Computed values

At the r²SCAN+rVV10 level, fluorinated monoclinic ZrO2(001), with 7.5 bridging F per nm², after replacing 2.8 O per nm² by 2 F each (1.07 nm² cell) (remark: a rebuilt layer, which a real surface needn't reach) shows a shift of the vacuum level from the unmodified surface (against the potential deep in the slab) of 0.95 eV. At the r²SCAN+rVV10 level, Ge(100)-(2×1):H (one H on each dimer atom) after adsorbing 1.6 HF per nm² (1.28 nm² slab cell) (remark: a rebuilt layer, which a real surface needn't reach; this method missed its lab check on level shifts) shows a shift of the vacuum level from the unmodified surface (against the potential deep in the slab) of 0.36 eV. At the RPBE//r²SCAN+rVV10 level, initially bare GaAs(110), after adsorbing 11.8 F per nm² (1.35 nm² cell) (remark: a rebuilt layer, which a real surface needn't reach; r2SCAN+rVV10 missed its lab check on level shifts) shows a shift of the vacuum level from the unmodified surface (against the potential deep in the slab) of 1.70 eV. According to r²SCAN+rVV10, (111)-oriented bixbyite-phase Y2O3 with HBr adsorbed on its previously bare surface at an areal density of 9.3 nm⁻² (1.94 nm² slab cell) (remark: a rebuilt layer, which a real surface needn't reach) has a shift of the vacuum level from the unmodified surface (against the potential deep in the slab) of 1.34 eV. According to RPBE//r²SCAN+rVV10, Si0.5Ge0.5(100)-(2×1) with one H per dimer atom, after taking up 3.3 HCl per nm² (1.23 nm² slab cell) (remark: a rebuilt layer, which a real surface needn't reach; one random arrangement of the alloy; r2SCAN+rVV10 missed its lab check on level shifts) has a shift of the vacuum level from the unmodified surface (against the potential deep in the slab) of 0.42 eV. At the rev-vdW-DF2//r²SCAN+rVV10 level, GaN(0001) with 75% of the surface Ga atoms terminated by NH2 and 25% by NH3, after adsorption of 1.9 HF/nm² (1.05 nm² slab cell) (remark: the polar slab has an unscreened field) shows a shift of the vacuum level from the unmodified surface (against the potential deep in the slab) of -0.28 eV. At the rev-vdW-DF2//r²SCAN+rVV10 level, a reconstructed α-cristobalite SiO2(101) with NH2, after adsorbing 1.2 HCl per nm² (1.63 nm² slab cell) (remark: the surface is metastable, as it has a lower form) shows a shift of the vacuum level from the unmodified surface (against the potential deep in the slab) of 1.07 eV. At the RPBE//r²SCAN+rVV10 level, the InP(110) surface carrying 16.3 adsorbed bromine atoms per nm², with no adsorbates beforehand (1.47 nm² slab cell) (remark: a lower structure may exist; a rebuilt layer, which a real surface needn't reach; r2SCAN+rVV10 missed its lab check on level shifts) shows a shift of the vacuum level from the unmodified surface (against the potential deep in the slab) of 1.38 eV. At the HSE06//r²SCAN+rVV10 level, diamond(100)-(2×1), with one H on each dimer atom, after replacing 1.0 H per nm² by Cl (1.01 nm² slab cell) (remark: r2SCAN+rVV10 missed its lab check on level shifts) shows a shift of the vacuum level from the unmodified surface (against the potential deep in the slab) of 0.42 eV. According to RPBE//r²SCAN+rVV10, initially unpassivated, dimerized silicon (100) in the buckled p(2×2) structure, after adsorbing 13.5 fluorine atoms per nm² (1.18 nm² slab cell) (remark: a rebuilt layer, which a real surface needn't reach; r2SCAN+rVV10 missed its lab check on level shifts) has a shift of the vacuum level from the unmodified surface (against the potential deep in the slab) of 1.06 eV. According to HSE06//r²SCAN+rVV10, a rearranged form of fluorinated hexagonal La2O3(0001), with F, after replacing 2.5 O per nm² by 2 F each (1.20 nm² cell) (remark: a rebuilt layer, which a real surface needn't reach) has a shift of the vacuum level from the unmodified surface (against the potential deep in the slab) of 0.18 eV. According to HSE06//r²SCAN+rVV10, rearranged bare β-Si3N4(0001) after HF adsorption to a coverage of 6.0 nm⁻² (1.50 nm² slab cell) (remark: a rebuilt layer, which a real surface needn't reach) has a shift of the vacuum level from the unmodified surface (against the potential deep in the slab) of -0.26 eV. At the rev-vdW-DF2//r²SCAN+rVV10 level, Cu2O(111) (initially clean) + 9.7 HBr(ads) per nm² (1.24 nm² slab cell) (remark: a rebuilt layer, which a real surface needn't reach) shows a shift of the vacuum level from the unmodified surface (against the potential deep in the slab) of 0.13 eV. At the RPBE//r²SCAN+rVV10 level, the (000-1) face of 4H-SiC with one H on each top C atom, after adsorbing 1.0 HCl units per nm² (0.98 nm² slab cell) (remark: a rebuilt layer, which a real surface needn't reach; on the hexagonally stacked one of this polytype's two terraces; r2SCAN+rVV10 missed its lab check on level shifts) shows a shift of the vacuum level from the unmodified surface (against the potential deep in the slab) of 0.73 eV. At the r²SCAN+rVV10 level, initially bare rutile GeO2(110), after replacing 1.9 O per nm² by 2 Cl each (1.07 nm² cell) (remark: sensitive to the slab's thickness) shows a shift of the vacuum level from the unmodified surface (against the potential deep in the slab) of 0.05 eV. According to RPBE//r²SCAN+rVV10, MgO(100) (initially clean) + 8.5 HBr(ads) per nm² (1.41 nm² slab cell) (remark: a rebuilt layer, which a real surface needn't reach) has a shift of the vacuum level from the unmodified surface (against the potential deep in the slab) of 2.14 eV.